First-principles data

Formula & Symmetry & Case & Theory & Mean distance to the nearest neighbour [Å] & Mean distance from the Ti site to its 3 nearest neighbours [Å] \\
\hline
TiSTe & P3m1 & on the lattice of HfSTe & r2SCAN+D3(BJ) & 2.580 & 2.451 \\